Bi₅SbSeTe₈ [P1], neutral Se-on-Te antisite defect (site 6 of 8), 30-atom cell, from the pure elements | PET-OMat-S+D3(BJ) (machine-learned potential) | formation energy E_f -0.19 eV
Hf₂ZrTiO₈ [I-4], neutral Ti vacancy defect, 48-atom cell, from the pure elements | r²SCAN | formation energy E_f 15.62 eV
SnSi₂O₆ [C2], neutral Sn vacancy defect, 36-atom cell, from the pure elements | PBEsol | formation energy E_f 12.12 eV
ordered ZnSe₀.₅Te₀.₅ [R3m], neutral Zn vacancy defect (next to 1 Se and 3 Te), 28-atom cell, from the pure elements | PBE | formation energy E_f 2.06 eV
face-centered cubic copper, neutral interstitial H atom, 27-atom cell, from the pure elements | LDA (remark: doubtful: it includes the strain energy of another functional's geometry) | formation energy E_f -0.09 eV
ordered WS₁.₅Se₀.₅ [P3m1], neutral W vacancy defect (next to 3 S and 3 Se), 24-atom cell, from the pure elements | PBE (remark: doubtful: it includes the strain energy of another functional's geometry) | formation energy E_f 5.06 eV
Ta₂Mo₂SSe₇ [P3m1], neutral Mo vacancy defect (site 2 of 2), 36-atom cell, from the pure elements | r2SCAN+D3(BJ) | formation energy E_f 5.72 eV
ordered SnS₁.₅Se₀.₅ [Ima2], neutral interstitial Sn, 24-atom cell, from the pure elements | PBE | formation energy E_f 0.21 eV
Sc₄InGaN₆ [C2/m], neutral Sc vacancy defect (site 2 of 2), 24-atom cell, from the pure elements | SevenNet-0 (machine-learned potential) | formation energy E_f 7.97 eV
ordered Si₀.₅Ge₀.₅ [P1], neutral Ge-on-Si antisite defect (site 6 of 6), 48-atom cell, Ge-rich | LDA (remark: doubtful: it includes the strain energy of another functional's geometry) | formation energy E_f 0.00 eV
GeSi₃C₃Sn [P3m1], neutral Si-on-C antisite defect (site 3 of 3), 32-atom cell, from the pure elements | PBE (remark: doubtful: it includes the strain energy of another functional's geometry) | formation energy E_f 1.86 eV
Ge (germanium) [P-3m1], neutral interstitial O atom, under +1.5% of biaxial strain in the (0001) plane, 36-atom cell, from the pure elements | PBEsol | formation energy E_f -1.51 eV